First-principles data

Na<sub>3</sub>CuSeCl<sub>2</sub> (space group R-3m, rhombohedral) / r²SCAN+rVV10 / calculated density: 3.19 g/cm³ / formation energy ΔE<sub>cp</sub> relative to the most competing phases: 20 meV/atom / cohesion energy: 3.36 eV per atom
IrTeI (space group F-43m, cubic) / r²SCAN+D4 / calculated density: 8.36 g/cm³ / formation energy ΔE<sub>cp</sub> relative to the most competing phases: 33 meV/atom
Mg<sub>3</sub>V<sub>2</sub>O<sub>6</sub> (space group C2/m, monoclinic) / r²SCAN+rVV10 / calculated density: 4.15 g/cm³ / cohesion energy: 5.76 eV per atom
MgVO3 (space group R-3) / r²SCAN+rVV10 / calculated density: 4.13 g/cm³ / formation energy ΔE<sub>cp</sub> relative to the most competing phases: 13 meV/atom / cohesion energy: 5.90 eV per atom